compound; space group; functional; atomic volume [Å³ per atom]
tetragonal B1 C1 Nb1 Zr1; P4/mmm; SCAN+rVV10; 13